First-principles data

GGA-PBEsol predicts that SnHf<sub>7</sub>B<sub>12</sub>Sb (space group P3m1, trigonal) has a mass density of 10.76 g/cm3, a ΔE vs. competing phases of 44 meV atom⁻¹ and a density of states at the Fermi level of 0.21 per eV per atom.
r²SCAN gives CsY6Au14 (space group P4/mmm) a mass density of 11.78 g/cm3, a ΔE vs. competing phases of 82 meV atom⁻¹, an atomisation energy per atom of 4.24 eV/atom and a density of states at the Fermi level of 0.44 per eV per atom.
r²SCAN+U predicts that MoO<sub>3</sub>-II (space group P2<sub>1</sub>/m, monoclinic) has a mass density of 4.61 g/cm3 and a ΔE vs. competing phases of 29 meV atom⁻¹. When MoO3 (molybdite, orthorhombic, Pnma) is measured, the density is 4.692 g/cm³ (294 K).
r²SCAN gives MnCa<sub>3</sub>N<sub>3</sub> (space group Cmcm, orthorhombic) a mass density of 3.39 g/cm3, a ΔE vs. competing phases of -48 meV atom⁻¹ and an atomisation energy per atom of 4.45 eV/atom.